* gas-phase dissociative ionization e⁻ + CF2=CFCH=CH2 → CF2CFCHCH⁺ (rearranged) + H + 2 e⁻, parent molecule: 1,1,2-trifluoro-1,3-butadiene: ωB97M-V//ωB97X-D3(BJ) thermochemical threshold at 0 K 11.87 eV
* the gas-phase dissociative ionization e⁻ + LaCl2(NMe2) → LaCl(NMe2) + Cl⁺ + 2 e⁻: PBE0-D3(BJ)//ωB97X-D3(BJ) (remark: not checked against measurements) thermochemical threshold at 0 K 18.28 eV
* SiH<sub>3</sub>⁺ + V(SiH<sub>3</sub>)<sub>2</sub> + 2e⁻ fragmentation channel of gas-phase V(SiH<sub>3</sub>)<sub>3</sub> under electron impact: r2SCAN-D4//ωB97X-D3(BJ) (remark: not checked against measurements) thermochemical threshold at 0 K 9.99 eV
* gas-phase dissociative ionization e⁻ + NiH(dmap) → Ni(dmap) + H⁺ + 2 e⁻, dmap: 1-dimethylamino-2-propoxo: PBE0-D3(BJ)//ωB97X-D3(BJ) (remark: not checked against measurements) thermochemical threshold at 0 K 16.44 eV
* dissociative electron attachment to gas-phase CrF<sub>3</sub> yielding CrF<sub>2</sub>⁻ + F: PBE0-D3(BJ)//ωB97X-D3(BJ) (remark: not checked against measurements) thermochemical threshold at 0 K 2.91 eV
* OCH<sub>2</sub>CF<sub>3</sub>⁻ formation from GaCl<sub>2</sub>(OCH<sub>2</sub>CF<sub>3</sub>) by gas-phase DEA with loss of neutral GaCl<sub>2</sub>: PBE0-D3(BJ)//ωB97X-D3(BJ) (remark: not checked against measurements) thermochemical threshold at 0 K 1.21 eV
* the gas-phase ion-pair formation e⁻ + TiCl2(NMe2)2 → TiCl2(NMe2)⁺ + NMe2⁻ + e⁻: PBE0-D3(BJ)//ωB97X-D3(BJ) (remark: not checked against measurements) thermochemical threshold at 0 K 10.25 eV
* reaction ZrF(OH)(g) + e⁻ → ZrF⁻(g) + OH(g): r2SCAN-D4//ωB97X-D3(BJ) (remark: not checked against measurements; a ground state's spin is unsure) thermochemical threshold at 0 K 4.70 eV
* gas-phase dissociative ionization e⁻ + RhCp(chd) → RhCp + chd⁺ + 2 e⁻, chd: 1,3-cyclohexadiene: B2GP-PLYP-D3(BJ)//ωB97X-D3(BJ) (remark: not checked against measurements) thermochemical threshold at 0 K 11.89 eV
* the gas-phase ion-pair formation e⁻ + HfEt(NMe2)3 → Hf(NMe2)3⁺ + C2H5⁻ + e⁻: ωB97M-V//ωB97X-D3(BJ) (remark: not checked against measurements) thermochemical threshold at 0 K 8.77 eV
* electron-attachment-induced cleavage of vapor-phase SOF into neutral SO and the atomic fluorine anion: r2SCAN-D4//ωB97X-D3(BJ) (remark: not checked against measurements) thermochemical threshold at 0 K 0.39 eV
* gas-phase ion-pair formation e⁻ + CoCp(CO)(NH3) → CoCp(NH3)⁻ (as loosely held pieces) + CO⁺ + e⁻: r2SCAN-D4//ωB97X-D3(BJ) (remark: not checked against measurements; the double hybrid and the other functionals disagree; a ground state's spin is unsure; a structure keeps a stray imaginary mode) thermochemical threshold at 0 K 15.88 eV